First-principles data

cluster of 5 W atoms on Ti(0001), putative global minimum, unreacted with the surface by r²SCAN+rVV10 (remark: this method missed its lab check; rests on an intact structure that is metastable against reacting with the surface; the slab's magnetism may be an artefact) → energy to split into supported clusters of 3 and 2 atoms 1.70 eV